| Compound | Symmetry | Case | Functional | Remark | Energy barrier [eV] |
|---|---|---|---|---|---|
| titanium silicide Ti5Si3 | P63/mcm | single Si self-diffusion hop by the vacancy mechanism, jump vector (0, -0.39, 0.5) in fractional coordinates, jump length 3.88 Å | r²SCAN | not checked against measurements; not relaxed in its magnetic state; the jump passes through an intermediate minimum | 4.68 |